Calculated properties

Within DFT (r2SCAN), Fe6AlB2 (space group Immm) is found to have a computed bandgap energy of 0.00 eV.
Within hybrid DFT (HSE06), SrScS2F (space group P4/mmm) is found to have a computed bandgap energy of 2.21 eV.
When MnP4 (monoclinic 8-layer (8L), C2/c) is measured, the band gap is 0.28 eV (single crystal, thermal gap, twice the resistivity activation energy, resistivity vs temperature). 2-manganese tetraphosphide was studied in hybrid DFT (HSE06), where its computed bandgap energy equals 1.52 eV.
Within hybrid DFT (HSE06), Y5GaTe4 (space group I4/m) is found to have a computed bandgap energy of 0.00 eV.